DFT results

Q: What does B3LYP-D4/C-PCM with no outer waters give for [Ni(NH3)4(H2O)2]²⁺ in aqueous solution (octahedral triplet, two unpaired electrons)?
A: The shortest bond length from Ni to ammonia is 2.108 Å, the longest bond length from Ni to ammonia is 2.115 Å and the Ni–O(H2O) bond length is 2.202 Å.